Calculated properties

Q: What does r2SCAN give for a substitutional germanium impurity at the gallium site in Nb6CrGa2 (space group P31m, no. 157) (1 of 6 replaced)?
A: The unit-cell parameter a is 7.251 Å, the c lattice constant is 3.324 Å, the average nearest-neighbor distance at the 9-coordinate dopant site is 2.726 Å and the ΔV/V (per-atom volumes) is -0.020 %.

Q: What does r2SCAN+D3(BJ) give for Ti2Pt2S3Se5 (space group Pm)?
A: The ΔEf is -0.91 eV/atom.

Q: What does PBEsol give for neutral antisite platinum on the niobium sublattice in Nb2PtPd9 (space group P4/mmm, no. 123) (24-atom cell, chemical potentials of the pure elements) (remark: doubtful)?
A: The E_f is 1.62 eV.

Task: estimate the SOGGA result for the (010) surface of CdGe2O5 (space group P-1) (9.9 Å film) (remark: doubtful: it includes the strain energy of another functional's geometry).
Answer: surface energy 1.21 J m⁻²

Task: estimate the r2SCAN result for a neutral Ca vacancy in Ca2LaFeO6 (space group R-3) (40-atom cell, from the pure elements) (remark: not the ground state).
Answer: E_f 8.55 eV

Task: estimate the mTASK result for a substitutional antimony impurity at the tellurium site (next to 3 Ge and 2 La) in LaAgGeTe3 (space group P2_1/m, no. 11) (1 of 12 replaced).
Answer: total magnetic moment per cell 0.994 Bohr magnetons and maximum site-projected spin moment 0.196 Bohr magnetons

Q: What does rMS-RPBEl give for La2Te5 (space group Cmcm, no. 63)?
A: The density of electronic states g(E) within roughly 0.4 eV on either side of the Fermi level is 0.227 states/eV per atom.

Task: estimate the PBEsol+DMFT result for MnAl (space group Pm-3m, no. 221).
Answer: computed energy band gap 0.00 eV

Task: estimate the r2SCAN+SOC result for NiCo2Ge2 (space group Pmma).
Answer: density of electronic states g(E) within roughly 0.4 eV on either side of the Fermi level 0.641 states/eV per atom

Q: What does HSE06 give for Au2Ga2Sn (space group P6_3/mmc, no. 194)?
A: The computed energy band gap is 0.00 eV.

Task: estimate the r2SCAN result for the (100) Sc4SiPS2 surface (space group I-4m2, no. 119) (slab thickness = 5.2 Å) (remark: doubtful).
Answer: density of electronic states g(E) within roughly 0.2 eV on either side of the Fermi level 0.407 states/eV per atom

Q: What does N12 give for a slab cut parallel to the (001) plane of Cr2Rh5 (t_film ≈ 10 Å, surface ∥ parent {11-23}_hex, Ir replacing the outermost Rh)?
A: The WF is 4.37 eV.

Q: What does evGW0@r2SCAN give for a substitutional zinc impurity at the sulfur site (3-fold site) in Sb2AsS2 (space group C2/m, no. 12) (dopant: Zn, 25%)?
A: The computed maximum bandgap in the neighbourhood of the Fermi energy is 0.672 eV and the computed highest occupied to lowest unoccupied eigenvalue gap is 0.672 eV.

Task: estimate the r2SCAN result for RbSiH3 (space group P2_1/m, no. 11).
Answer: unit-cell parameter a 4.946 Å, cell parameter along the b axis 5.513 Å and c lattice constant 7.107 Å

Task: estimate the r2SCAN+rVV10 result for a nanosheet of ZrOTe (space group P4/nmm, no. 129) (2-layer stack).
Answer: CBM effective mass 1.02 m_e

Q: What does PBEsol give for a neutral Sn-on-Ag antisite in MgAgSn (space group F-43m) (24-atom cell, from the pure elements) (remark: doubtful)?
A: The E_f is 0.46 eV.

Q: What does PBEsol give for AlV3O6 (space group Cm)?
A: The ΔEf is -2.48 eV/atom.

Task: estimate the MS-B86bl result for a substitutional tantalum impurity at the scandium site in Sc2Pd8Te (space group P4/mmm, no. 123) (1 of 6 replaced).
Answer: density of electronic states g(E) within roughly 0.4 eV on either side of the Fermi level 0.275 states/eV per atom

Q: What does optB88-vdW give for a neutral silicon-site vacancy (site 1 of 2) in La2AgSi3 (space group Fmmm, no. 69) (24-site supercell)?
A: The density of electronic states g(E) within roughly 0.4 eV on either side of the Fermi level is 0.565 states/eV per atom.

Task: estimate the PBEsol+D3(BJ) result for the (100) ZnSiO3 surface (space group Pnma, no. 62) (slab thickness = 9.8 Å).
Answer: computed direct band gap 2.604 eV

Q: What does HSE06 give for TaRuCu3Pt (space group R3m, no. 160) (remark: doubtful: it includes the strain energy of another functional's geometry)?
A: The ΔEf is -0.05 eV/atom.

Q: What does r2SCAN+rVV10+SOC give for the (11-20) GaAlAs2 surface (space group P-3m1, no. 164) (slab thickness = 7.5 Å)?
A: The computed energy band gap is 0.00 eV.

Q: What does PBEsol+DMFT give for MnAl3 (space group Fmmm, no. 69)?
A: The maximum dynamically screened moment of a d shell in the paramagnetic state is 1.734 Bohr magnetons and the largest instantaneous d-shell magnetic moment is 2.425 Bohr magnetons.

Q: What does HSE06 give for a substitutional chlorine impurity at the tellurium site in Zr2N2Te (space group P6_3/mmc, no. 194) (1 of 6 replaced) (remark: doubtful: it includes the strain energy of another functional's geometry)?
A: The ΔE_sub is -1.11 eV.

Q: What does HISS give for Ti2Ru (space group Cmcm, no. 63)?
A: The density of electronic states g(E) within roughly 0.2 eV on either side of the Fermi level is 0.535 states/eV per atom.

Task: estimate the PBEsol result for Au2SeSO8 (space group P-4, no. 81).
Answer: V/N 14.2 A^3/atom

Q: What does PET-OMat-S (machine-learned potential) give for the (010) NpPt surface (space group Cmcm, no. 63) (slab thickness = 10.3 Å)?
A: The surface energy is 0.87 J m⁻².

Q: What does HSE06 give for the (110) surface of LaPtAuGa2 (space group P4/nmm) (6.6 Å film)?
A: The computed energy band gap is 0.00 eV.

Q: What does LDA give for Sc2CS (space group P6_3/mmc, no. 194)?
A: The density of electronic states g(E) within roughly 0.4 eV on either side of the Fermi level is 0.102 states/eV per atom.

Task: estimate the r2SCAN result for a substitutional calcium impurity at the magnesium site (site 3 of 3) in Mg5Y3 (space group Cmmm, no. 65) (1 of 20 replaced).
Answer: ΔE_sub 0.79 eV

Task: estimate the HSE06 result for Fe substituting for Pt (next to 2 In and 10 Pt) in Pt5In (space group P-62m) (1 in 30).
Answer: density of electronic states g(E) within roughly 0.4 eV on either side of the Fermi level 0.564 states/eV per atom, electron spin polarization in an energy window around EF -28.15 %, total magnetic moment per cell 9.88 Bohr magnetons and maximum site-projected spin moment 3.825 Bohr magnetons

Task: estimate the r2SCAN result for ZrFe5Ga7 (space group C2, no. 5).
Answer: density of electronic states g(E) within roughly 0.4 eV on either side of the Fermi level 0.445 states/eV per atom, electron spin polarization in an energy window around EF -21.05 % and maximum site-projected spin moment 2.719 Bohr magnetons